Computed values

crystal & space group & system & method & remark & result & experiment \\
\hline
Al6AsP2Sb3 & Cm & -0.8% uniaxial strain along [001] & DFT-PBE & - & lattice constant a 7.214 Å; lattice constant b 12.54 Å; lattice constant c 7.191 Å; density 3.587 g/cm³; mean distance to the nearest neighbour 2.479 Å; shortest distance from P to its first shell of neighbours 2.389 Å & - \\
Ta2NS & Amm2 & - & DFT-PBE & - & formation energy -0.7 eV per atom & - \\
TiWAl2 & #47 & - & DFT-PBEsol & without LO-TO splitting & highest zone-center phonon 362 cm⁻¹ & - \\
IrAgCu & P3m1 & - & DFT-PBEsol & doubtful & mean Fermi velocity 3.826 10⁵ m/s & - \\
In6PAs5 & #6 & under +1.5% shear between [001] and [100] & DFT-PBEsol & - & energy relative to the unstrained cell 0.444 meV/atom; shear stress 0.348 GPa & - \\
Ge2SiC & Cm & - & TPSS & doubtful: it includes the strain energy of another functional's geometry & formation energy 0.3 eV per atom & - \\
KLiNb2O6 & #146 & under biaxial strain of -3% in the (0001) plane & DFT-PBE & - & strain normal to the (0001) plane 2.277 % & - \\
MoWRu4Co2 & P-6m2 & +2% biaxial strain in the (0001) plane & DFT-PBE & - & strain normal to the (0001) plane -1.371 % & - \\
InGaAlN3 & P3m1 & - & DFT-PBEsol & - & volume 12 Å³ per atom & - \\
SrTiO3 & #63 & lattice parameters set to SrHfO3 values & DFT-PBE & - & mean distance to the nearest neighbour 2.226 Å; mean distance from the Ti site to its 6 nearest neighbours 2.060 Å & - \\
CuZnS2 & #115 & - & DFT-PBEsol & - & lowest optical phonon at the zone centre (negative if imaginary) 93.44 cm⁻¹ & - \\
Mo2Te3S & - & isolated sheet, biaxial in-plane strain ε = +2.4% & DFT-PBEsol & - & energy relative to the unstrained cell 13.51 meV/atom; mean in-plane stress, positive in tension 2.678 N/m & - \\
Zr4S2SeTe5 & #6 & - & DFT-HSE06 & doubtful: the step to a band edge, which was taken from another method's bands, may not hold here & calculated band gap 0.4 eV & - \\
Li2MgSi2O6 & #148 & - & HSE06@PBE & - & calculated band gap 5.3 eV & - \\
Ge2ZrTiO6 & #38 & - & DFT-PBE & - & calculated smallest direct gap 1.615 eV & - \\
Au3Al2GaS6 & Cm & - & DFT-PBEsol & doubtful & density of states within about 0.4 eV of the Fermi level 0.290 states/eV per atom & - \\
MgZnO2 & #46 & +1.5% [010] uniaxial strain & rigid-ion Morse (force field) & - & volume 12 Å³ per atom & - \\
Na3Ag2F5 & #166 & - & DFT-PBEsol & - & density 4.808 g/cm³; mean distance to the nearest neighbour 2.322 Å; lattice constant a 3.250 Å; lattice constant c 43.00 Å; mean distance from the Ag site to its 6 nearest neighbours 2.476 Å & - \\
HgMnTe2 & #164 & lattice parameters set to CdMnTe2 values & DFT-PBE & - & density of states within about 0.2 eV of the Fermi level 0.550 states/eV per atom; mean Fermi velocity 4.644 10⁵ m/s; spin polarisation near the Fermi level 25.28 %; largest spin moment on one atom 3.530 μB & - \\
gamma′-Fe3NiN & - & under 4.5 GPa & SCAN & - & magnetic moment 1.7 μB per atom & Fe3NiN (Pm-3m) at ambient pressure: saturation moment per atom 1.44 μB \\
ScGa2AlO6 & R3 & on the lattice of ScIn2AlO6 & DFT-r2SCAN & - & calculated smallest direct gap 3.524 eV & - \\
Na2CdGe & #216 & - & PET-MAD-S 1.6 (machine-learned potential) & - & bulk modulus 33 GPa & - \\
WMoSe3Te & #156 & - & DFT-PBEsol & - & calculated smallest direct gap 1.347 eV & - \\
Cu4OS & P-43m & +2% uniaxial strain along [111], other dimensions held & GW (G₀W₀@LDA) & - & calculated smallest direct gap 1.824 eV & - \\